{"formula": "cadmium indium sulfide CdIn2S4", "sg": "I-42m", "case": "under +4.5% shear between [001] and [100]", "xc": "HSE", "computed minimum direct band gap [eV]": 2.308, "expt.": "unstrained CdIn2S4 (Fd-3m): smallest direct gap = 2.5 eV (300 K, reflectivity)"}
{"formula": "Nb-Ru-Cu compound NbRuCu", "sg": "I4mm", "xc": "optB88-vdW", "DOS within ~0.2 eV of E_F [states/eV per atom]": 0.752, "mean Fermi speed [10⁵ m/s]": 2.119}
{"formula": "Nb-Ag compound Nb5Ag", "sg": "Cmmm", "xc": "MACE-MPA-0 (machine-learned potential)", "volume per atom [A^3/atom]": 18.1}
{"formula": "15R-SiC", "sg": "R3m", "case": "(11-20)-plane biaxial strain: +0.8%", "xc": "vdW-DF-C09", "E_strained − E_unstrained [meV per atom]": 2.297, "mean in-plane normal stress in the tension-positive convention [GPa]": 4.278}
{"formula": "molybdenum nitride Mo2N", "sg": "P-31m", "case": "in the Ta2N lattice", "xc": "PBEsol+DMFT", "largest screened d-shell local moment in the paramagnetic phase [μB]": 0.114, "instantaneous d-shell moment (maximum over sites) [μB]": 1.782, "quasiparticle mass enhancement": 1.158}
{"formula": "Y-Ni-Sn compound Y2Ni2Sn", "sg": "Immm", "xc": "HSE", "DOS within ~0.2 eV of E_F [states/eV per atom]": 0.348}
{"formula": "TiReS3Se", "sg": "P3m1", "xc": "rVV10", "DOS within ~0.2 eV of E_F [states/eV per atom]": 0.686, "spin polarisation in the vicinity of the Fermi level [%]": 42.89, "Voigt–Reuss–Hill shear modulus [GPa]": 18.98, "Hill-averaged Young's modulus [GPa]": 50.69, "C11 [GPa]": 115.9, "C12 [GPa]": 76.18}
{"formula": "Zn2SbBr", "sg": "I-42d", "xc": "GGA-PBEsol", "remark": "doubtful", "hole conductivity effective mass (directional harmonic mean) [m₀]": 0.677}
{"formula": "Cs2RbInI4", "sg": "P2/m", "xc": "GGA-PBEsol", "remark": "doubtful", "effective mass of electrons [m₀]": 0.52}
{"formula": "Rh3ZnGa2", "sg": "P4/mmm", "xc": "r²SCAN", "crystal density [g/cc]": 10.60, "average nearest-neighbor distance [angstrom]": 2.571, "unit-cell parameter a [angstrom]": 2.994, "length of lattice vector c [angstrom]": 8.976, "mean Rh-site bond distance (CN = 8) [angstrom]": 2.592}
{"formula": "barium strontium magnesium oxide Ba2SrMgO", "sg": "P4/mmm", "xc": "vdW-DF", "bulk modulus B_0 [GPa]": 33}
{"formula": "In4GaSb5", "sg": "Imm2", "xc": "PET-OMat-S (machine-learned potential)", "wavenumber of the lowest-lying optical phonon at the Brillouin zone centre (negative if imaginary) [cm-1]": 30.50}
{"formula": "barium platinum gold arsenide Ba3PtAu2As3", "sg": "R32", "xc": "r²SCAN", "volume per atom [A^3/atom]": 27.1}
{"formula": "cesium thallium indium iodide CsTlIn2I4", "sg": "P2/m", "xc": "LAK", "remark": "doubtful", "effective mass of electrons [m₀]": 0.36}
{"formula": "In2B3As2Sb3", "sg": "R3m", "xc": "r²SCAN+SOC", "DOS within ~0.2 eV of E_F [states/eV per atom]": 0.176}
{"formula": "Ta3ZrTi2N6", "sg": "P4/mmm", "xc": "GGA-PBEsol", "formation energy [eV per atom]": -1.50}
{"formula": "sodium lithium zinc oxide NaLiZnO2", "sg": "P3m1", "xc": "PET-OMat-S (machine-learned potential)", "Tr(κ_L)/3 at 300 K [W/(m K)]": 4.853, "κ_lat ⊥ c at 300 K [W/(m K)]": 5.663, "c-axis lattice thermal conductivity at 300 K [W/(m K)]": 3.232, "directionally averaged lattice thermal conductivity at 300 K without isotope scattering [W/(m K)]": 4.920}
{"formula": "barium platinum telluride BaPtTe", "sg": "P6_3/mmc", "xc": "GGA-PBEsol", "volume per atom [A^3/atom]": 28.3}
{"formula": "Hf2Ge", "sg": "I4/mcm", "xc": "r²SCAN+SOC", "volume per atom [A^3/atom]": 19.2}
{"formula": "La-Cu-Sn compound LaCu2Sn3", "sg": "P6/mmm", "case": "in the LaCu2Ga3 lattice", "xc": "r²SCAN", "remark": "without LO-TO splitting", "ω_max(Γ) [cm-1]": 351}
{"formula": "Mg5SSe4", "sg": "Immm", "xc": "r²SCAN", "wavenumber of the lowest-lying optical phonon at the Brillouin zone centre (negative if imaginary) [cm-1]": 89.91, "Tr(κ_L)/3 at 300 K [W/(m K)]": 6.316, "directionally averaged lattice thermal conductivity at 300 K without isotope scattering [W/(m K)]": 6.411}
{"formula": "K2HgSe", "sg": "Fm-3m", "xc": "HSE", "computed electronic band gap [eV]": 2.43}
{"formula": "Te2Se", "sg": "R3m", "xc": "HSEsol", "computed electronic band gap [eV]": 0.71}
{"formula": "Zn2GaAl", "sg": "C2/m", "case": "at 12 GPa", "xc": "AM05", "DOS within ~0.2 eV of E_F [states/eV per atom]": 0.281, "mean Fermi speed [10⁵ m/s]": 13.84}